DFT results

With OFR2, we obtain for Lu4O4H3F (Pm) (remark: doubtful: it includes the strain energy of another functional's geometry) a ΔE_mix vs. R-3m LuOH and R-3m LuOF of 8.388 meV/atom.